r2SCAN run on gallium aluminum nitride (Ga7AlN8) in P3m1, #156 finished: mean atomic volume = 11.3 Å³/atom
WC run on intermetallic V2AlZn5 in C222, #21 finished: magnetization M = 0.61 Bohr magnetons per atom
PBEsol run on intermetallic AuAgCu in I4mm, #107 finished: mean atomic volume = 15.0 Å³/atom
r2SCAN run on La2Ge2Se in R-3m, #166, at 6 GPa (remark: without LO-TO splitting) finished: highest-frequency Γ mode without LO–TO splitting = 206 1/cm
PBEsol run on intermetallic Sc3CoPt2 in P4/mmm, #123 finished: mean atomic volume = 16.5 Å³/atom
WC run on intermetallic Ta5Mo in P4/mmm, #123 finished: DOS within ~0.2 eV of EF = 1.131 states/eV per atom
r2SCAN run on aluminum tin selenide (Al2SnSe) in I-42d, #122, +2% biaxial strain in the (110) plane (remark: doubtful) finished: average high-frequency dielectric constant = 11.32, mean long-wavelength refractive index = 3.364
HSE06+D3(BJ) run on V3S3SeTe2 in Cm, #8, on the lattice of Mo3S3SeTe2 finished: largest local spin magnetic moment μ_spin = 1.207 μB